compound & symmetry & case & theory & remark & result \\
\hline
PtNi4CuAl6 & P4mm & neutral Al-on-Ni antisite (site 1 of 4), 24-atom cell & r2SCAN & - & maximum host-atom displacement 0.140 Å \\
CaPdBi & F-43m & (110) surface, 7.1 Å film & r2SCAN & - & electron work function 3.66 eV \\
(010) Ba$_2$ThCu$_2$Se$_5$ surface & C2/m & 8.4 Å slab & PBEsol & - & surface formation energy 0.68 J m⁻² \\
zirconium tetrafluoride & P2$_1$/c & (001)-oriented surface, 15.3 Å thick film & sX-LDA & - & E$_{vac}$ − E$_{CBM}$ 5.24 eV \\
HgCdGeSiP$_4$ & I$\bar{4}$ & - & r2SCAN & - & harmonic average of the effective mass of holes over crystal directions 0.248 m₀; Hill-averaged shear modulus G$_H$ 42.23 GPa; aggregate Young's modulus Y (VRH) 107.6 GPa; elastic stiffness constant C$_{11}$ 120.8 GPa; elastic stiffness constant C$_{12}$ 57.50 GPa; elastic stiffness constant C$_{13}$ 62.39 GPa \\
palmierite-type barium orthovanadate & - & point defect H$_\text{O}$ (5-fold site), 1/16 substitution & r²SCAN+D3(BJ) & - & substitutional energy 4.92 eV \\
Pt$_4$Yb$_3$ & R$\bar{3}$ & neutral point defect V$_\text{Pt}$ (site 1 of 3), Yb-rich case, periodic cell with 28 atoms & TPSS & doubtful: it includes the strain energy of another functional's geometry & E$_{form}$ -0.31 eV \\
vanadium oxydifluoride & Cc & point defect Al$_\text{V}$, 1/8 substitution & PBEsol & - & total spin magnetic moment of the cell 6 Bohr magnetons; largest single-site spin moment (m$_{max}$) 0.749 Bohr magnetons \\
K3LaF6 & C2/m & Gd substituting for La, 1 in 4 & PBEsol & - & cell parameter a 11.36 Å; b-axis length 6.618 Å; lattice parameter c 6.494 Å; mean dopant-site bond length (CN = 6) 2.214 Å; relative change in mean atomic volume -1.359 % \\
beta-gadolinium molybdate & P$\bar{4}$2$_1$m & vanadium on the molybdenum site (site 1 of 2), 1/6 substitution & r2SCAN & - & total spin magnetic moment of the cell 29 Bohr magnetons; largest single-site spin moment (m$_{max}$) 6.749 Bohr magnetons \\
dizirconium silicide & I4/mcm & - & LDA & - & average DOS within approximately ±0.4 eV of the Fermi level 0.629 states/eV per atom \\
Mn2Fe4Ga2C & P4/mmm & Pb substituting for Ga, 25% Pb & HSE06 & - & average DOS within approximately ±0.4 eV of the Fermi level 0.272 states/eV per atom; spin polarisation of the electronic states near the Fermi level -29.11 %; total spin magnetic moment of the cell 38.26 Bohr magnetons; largest single-site spin moment (m$_{max}$) 3.670 Bohr magnetons \\
Ge$_2$TeS$_2$ & Cc & point defect Sn$_\text{Ge}$ (4-fold site), 1/12 substitution & HSE06 & - & calculated maximum bandgap in the neighbourhood of the Fermi energy 2.066 eV; calculated electronic gap between occupied and empty levels 2.066 eV \\
GaCr$_2$N & P6$_3$/mmc & point defect Ni$_\text{Cr}$, 1/16 substitution & PBEsol+DMFT & - & largest persistent d-electron local moment in the paramagnet 1.228 Bohr magnetons; largest instantaneous d-electron local moment 2.288 Bohr magnetons \\
Ag5Pb2O6 & P-31m & Fe substituting for Ag (3-fold site), 1 in 10 & r2SCAN & - & cell parameter a 5.982 Å; lattice parameter c 6.381 Å; mean dopant-site bond length (CN = 3) 1.863 Å; relative change in mean atomic volume -0.198 % \\
Ga$_3$IrMg$_3$Ge$_2$ & P$\bar{6}$2m & (10$\bar{1}$0)-oriented surface, 11.8 Å thick film & r2SCAN & doubtful & average DOS within approximately ±0.2 eV of the Fermi level 0.325 states/eV per atom \\
ZrPt7Ge2 & I4/mmm & - & MACE-MPA-0 (machine-learned potential) & - & E$_f$ -0.69 eV atom⁻¹ \\
In$_3$AgAu$_2$YCa$_2$ & Amm2 & - & AM05 & doubtful: it includes the strain energy of another functional's geometry & E$_f$ -0.61 eV atom⁻¹ \\
InAu2SbBi2 & R3m & (11-20) surface, 7.1 Å film & PBEsol & - & surface formation energy 0.53 J m⁻² \\
PtTaSe$_3$Te & Cm & - & rVV10 & - & average DOS within approximately ±0.2 eV of the Fermi level 0.587 states/eV per atom \\
ordered Cs$_{0.5}$K$_{0.5}$Au & P4/mmm & - & AM05 & - & calculated band gap 0.00 eV \\
Rh$_2$MnTi & P4/mmm & (110)-oriented surface, 8.7 Å thick film & PBEsol & - & total magnetic moment per atom 1.07 μB per atom \\
Ti2Ir2Co2ZnAl & P-4m2 & neutral Ir-on-Ti antisite (site 2 of 2), 32-atom cell, from the pure elements & r2SCAN & - & E$_{form}$ 2.53 eV \\
MgPb2SSe2 & Imm2 & - & LDA & doubtful: it includes the strain energy of another functional's geometry & E$_f$ -0.76 eV atom⁻¹ \\
CuNiRu$_2$ & P4/mmm & (110)-oriented surface, 9.0 Å thick film & LDA & - & electron work function 5.16 eV \\
TlTaSe3 & Pnma & (001) surface, 14.7 Å film & PBEsol & - & ionization potential 5.04 eV \\
VMg$_2$O$_4$ & Fd$\bar{3}$m & point defect Cl$_\text{O}$, 12.5% Cl doping & LDA & - & average DOS within approximately ±0.4 eV of the Fermi level 0.396 states/eV per atom; spin polarisation of the electronic states near the Fermi level 99.30 %; total spin magnetic moment of the cell 3 Bohr magnetons; largest single-site spin moment (m$_{max}$) 1.569 Bohr magnetons \\
Sn$_5$Pd & Fmmm & point defect Bi$_\text{Sn}$ (site 1 of 3), 1/20 substitution & r2SCAN & - & substitutional energy -0.06 eV \\
IrMg$_4$Ca & Pmma & neutral point defect Ir$_\text{Mg}$ (site 1 of 3), 24-atom host supercell & PBEsol & - & average DOS within approximately ±0.4 eV of the Fermi level 0.544 states/eV per atom \\
ordered Zr$_{0.5}$Ti$_{0.5}$C & R$\bar{3}$m & (11$\bar{2}$0)-oriented surface, 6.4 Å thick film & r²SCAN+rVV10 & doubtful: it includes the strain energy of another functional's geometry & surface formation energy 3.54 J m⁻² \\
TiScGe$_4$ & - & slab cut parallel to the (010) plane, thickness: approx. 9 Å, indexing: ordered cell, substitution: La for outermost Sc & HSE06 & - & calculated band gap 0.00 eV \\
Zn$_3$MgBa$_2$Si$_4$ & P$\bar{4}$m2 & point defect La$_\text{Ba}$, 1/8 substitution & SevenNet-0 (machine-learned potential) & - & substitutional energy -0.87 eV \\